Calculated properties

Ba2OI2 [Ibam] | r2SCAN meta-GGA | formation energy from the elements: -2.5 eV/atom
PbHgI4 [Cm] | r2SCAN+rVV10 | formation energy from the elements: -0.5 eV/atom
ZrTc2 [Fd-3m] | DFT (PBEsol) | formation energy from the elements: -0.3 eV/atom
Li2HgSiO4 [I-42m] | r2SCAN meta-GGA | formation energy from the elements: -2.1 eV/atom
ThCTe [C2/m] | vdW-DF3-opt2 | formation energy from the elements: -0.6 eV/atom
LiInBr2 [I-42d] | r2SCAN meta-GGA | formation energy from the elements: -1.2 eV/atom
Li4TiS3Br2 [Imm2] | r2SCAN meta-GGA | formation energy from the elements: -1.6 eV/atom
Ni2PtGe [I4/mcm] | DFT (PBE) | formation energy from the elements: -0.3 eV/atom
CoNiBe3 [P4/mmm] | r2SCAN meta-GGA | formation energy from the elements: -0.3 eV/atom
LiSi2N3 [Cmc21] | r2SCAN meta-GGA | formation energy from the elements: -1.3 eV/atom
CoPdO2 [P63/mmc] | r2SCAN meta-GGA | formation energy from the elements: -1.1 eV/atom
KF2 [C2/m] | r2SCAN+rVV10 | formation energy from the elements: -2.0 eV/atom
ThSbSe [Immm] | r2SCAN meta-GGA | formation energy from the elements: -1.5 eV/atom
NbSbS2 [R-3m] | DFT-LDA | formation energy from the elements: -0.8 eV/atom
K2LiAlH3F3 [R-3m] | r2SCAN+rVV10 | formation energy from the elements: -2.0 eV/atom
InTiNbN4 [Ima2] | r2SCAN meta-GGA | formation energy from the elements: -0.8 eV/atom
GeSb2Te4 [R3m] | r2SCAN+D4 | formation energy from the elements: -0.1 eV/atom [expt.: GeSb2Te4 (layered tetradymite-like, R-3m): formation enthalpy -79.14 kJ/mol, or -0.1172 eV/atom (298 K, silver-saturated, extrapolated from 455-505 K, EMF of galvanic cells)]
RbKGe2I6 [P1] | r2SCAN meta-GGA | formation energy from the elements: -0.9 eV/atom
MgZn3Ti2O8 [Cc] | r2SCAN meta-GGA | formation energy from the elements: -2.6 eV/atom
MoS2 [C2/m] | r2SCAN+rVV10 | formation energy from the elements: -0.8 eV/atom [expt.: MoS2 (P63/mmc): formation enthalpy -275.4 kJ/mol (298 K)]
ZrBeB [I41md] | r2SCAN meta-GGA | formation energy from the elements: -0.6 eV/atom
K2In2Al3F13 [Cmmm] | r2SCAN+rVV10 | formation energy from the elements: -3.3 eV/atom
Li2CoO3 [C2/m] | r2SCAN+U | formation energy from the elements: -1.7 eV/atom